First-principles data

α-cristobalite SiO₂(101) with 4.9 Q³ silanols/nm², O atom (in C8H24N4O3Ta; bonded to 2 O) of the adsorbed product of the step O-Ta(NMe2)4* + O3 → O-Ta(NMe2)3(NMeCH2-OOOH)* (earlier: Ta(NMe2)5 binds at O-H and loses NMe2 as HNMe2), coverage 0.61 per nm²; r2SCAN ΔSCF on r2SCAN+rVV10 geometries (remark: its lab check passed, but had no case like this; the product may have lower forms; less sure, as electrons probably drifted into a level that the hole pulls down); core-level O 1s binding energy (from the vacuum level of the adsorbate-free surface, calibrated to one measured line): 539.87 eV; core-level O 1s binding-energy shift (relative to the substrate's own line): 1.90 eV; final-state (screening) part of the O 1s shift (relative to the substrate's own line): -1.23 eV
OH-terminated m-HfO₂(-111) (terminal OH: 2.3 nm⁻², bridging OH: 2.3 nm⁻²), C atom (in C6H15O3Ti; bonded to 3 H and C; one of 4 alike) of the adsorbed product of the step O-Ti(OiPr)3* + H2O → O-Ti(OH)(OiPr)2* + iPrOH (earlier: Ti(OiPr)4 binds at O-H and loses OiPr as iPrOH), coverage 0.76 per nm²; HSE06 ΔSCF on r2SCAN+rVV10 geometries (remark: not checked against measurements; the product may have lower forms); core-level C 1s binding-energy shift (relative to C bonded to 3 H and C in gaseous Ti(OiPr)4): -0.38 eV